Computed values

G0W0@ωB97X-D3(BJ)//ωB97X-D3(BJ) run on gaseous MnCp(CO)2(PF3), name: dicarbonyl(cyclopentadienyl)(trifluorophosphine)manganese (remark: not checked against measurements) finished: ionization energy of occupied level 1, counted from the highest, degenerate levels grouped = 8.1 eV, ionization energy of occupied level 2, counted from the highest, degenerate levels grouped = 8.5 eV, ionization energy of occupied level 3, counted from the highest, degenerate levels grouped = 10.0 eV, ionization energy of occupied level 4, counted from the highest, degenerate levels grouped = 12.3 eV, ionization energy of occupied level 5, counted from the highest, degenerate levels grouped = 13.7 eV, ionization energy of occupied level 6, counted from the highest, degenerate levels grouped = 14.1 eV
G0W0@ωB97X-D3(BJ)//ωB97X-D3(BJ) run on gaseous RuOBr, name: bromooxoruthenium (remark: not checked against measurements; a ground state's spin is unsure) finished: ionization energy of occupied level 1, counted from the highest, degenerate levels grouped = 9.4 eV, ionization energy of occupied level 2, counted from the highest, degenerate levels grouped = 9.4 eV, ionization energy of occupied level 3, counted from the highest, degenerate levels grouped = 9.5 eV, ionization energy of occupied level 4, counted from the highest, degenerate levels grouped = 10.5 eV, ionization energy of occupied level 5, counted from the highest, degenerate levels grouped = 10.5 eV, ionization energy of occupied level 6, counted from the highest, degenerate levels grouped = 10.6 eV
G0W0@ωB97X-D3(BJ)//ωB97X-D3(BJ) run on gaseous TiO(OH)2, name: dihydroxooxotitanium (remark: not checked against measurements) finished: ionization energy of occupied level 1, counted from the highest, degenerate levels grouped = 11.9 eV, ionization energy of occupied level 2, counted from the highest, degenerate levels grouped = 11.9 eV, ionization energy of occupied level 3, counted from the highest, degenerate levels grouped = 11.9 eV, ionization energy of occupied level 4, counted from the highest, degenerate levels grouped = 12.5 eV, ionization energy of occupied level 5, counted from the highest, degenerate levels grouped = 13.2 eV, ionization energy of occupied level 6, counted from the highest, degenerate levels grouped = 16.9 eV
G0W0@ωB97X-D3(BJ)//ωB97X-D3(BJ) run on gaseous Nb(OEt)4, name: tetraethoxoniobium (remark: not checked against measurements) finished: ionization energy of occupied level 1, counted from the highest, degenerate levels grouped = 6.1 eV, ionization energy of occupied level 2, counted from the highest, degenerate levels grouped = 9.9 eV, ionization energy of occupied level 3, counted from the highest, degenerate levels grouped = 10.1 eV, ionization energy of occupied level 4, counted from the highest, degenerate levels grouped = 10.3 eV, ionization energy of occupied level 5, counted from the highest, degenerate levels grouped = 10.6 eV, ionization energy of occupied level 6, counted from the highest, degenerate levels grouped = 10.9 eV